Calculated properties

Compound  Symmetry  System  Functional  Calculated band gap [eV]
tetragonal AgCu2I4  P-42m  under biaxial strain of -2.4% in the (001) plane  r²SCAN+SOC  0.00